We ran MS1 on Ag3PtAu4Al8 (#1) (remark: doubtful: it includes the strain energy of another functional's geometry) and found that its enthalpy of mixing ΔH_mix from the P-1 end members AgAuAl2 and PtAuAl2 is 3.434 meV per atom.

We ran r2SCAN on AgPt3Au4Al8 (#1) (remark: doubtful: the cell and its end members may not have kept one structure) and found that its enthalpy of mixing ΔH_mix from the P-1 end members AgAuAl2 and PtAuAl2 is -8.756 meV per atom.

We ran r2SCAN+SOC on AgPtAu2Al4 (P21) (remark: doubtful: it includes the strain energy of another functional's geometry) and found that its enthalpy of mixing ΔH_mix from the P-1 end members AgAuAl2 and PtAuAl2 is -9.122 meV per atom.